Simulation summary

We ran LAK on r2SCAN geometries on a Zn atom (bonded to 4 O; 3.99 Å from the defect) at an O vacancy holding two H (charge 0; as two H on metals; the missing O was bonded to 1 In, 1 Ga and 2 Zn; nearest metals Ga at 1.9 Å, Zn at 2.1 Å, Zn at 3.1 Å, In at 3.3 Å and In at 3.4 Å) in melt-quenched amorphous InGaZnO4 (quench rate 270 K/ps) (remark: such values missed their lab check; a learned potential made the glass; includes a lasting rearrangement of the glass) and found that its quadrupole coupling C_Q of ⁶⁷Zn is -15.4 MHz.